First-principles data

crystal	symmetry	lab value	method	remark	formation enthalpy [eV atom⁻¹]
MgHf2C	R-3m	-	hybrid DFT (HSE06)	doubtful: it includes the strain energy of another functional's geometry	-0.56
monoclinic V₃Te₂Se₄	#8	-	rev-vdW-DF2	-	-0.59
orthorhombic Ba₂Sr₂SeTe₃	#65	-	PBEsol+D3(BJ)	-	-1.81
tetragonal AuAgIn	#107	-	r2SCAN+SOC	doubtful: it includes the strain energy of another functional's geometry	-0.13
cubic Fe₂Al₃Si	#227	-	AM05	doubtful: it includes the strain energy of another functional's geometry	-0.48
monoclinic BaRhPdBi₂	#11	-	DFT-LDA	doubtful: it includes the strain energy of another functional's geometry	-0.57
BeZn3SeS3	R3m	-	DFT (PBEsol)	-	-0.83
Li₂WO₄(IV)	-	Li2WO4 (hexagonal, R-3): formation enthalpy -1603.7 kJ/mol, or -2.3745 eV/atom (298 K)	DFT (r2SCAN)	-	-2.42
tetragonal Hf₂Zr₂TiN₅	#107	-	hybrid DFT (HSE06)	doubtful: it includes the strain energy of another functional's geometry	-1.78
monoclinic CsRbAg₆Te₂S₂	#8	-	mBEEF	doubtful: it includes the strain energy of another functional's geometry	-0.56
Fe2Pt2Ni3	I4/mmm	-	PET-OMat-S (machine-learned potential)	-	-0.06
tetragonal Sc₂Hf₂PdPt₁₁	#139	-	DFT (PBEsol)	-	-1.10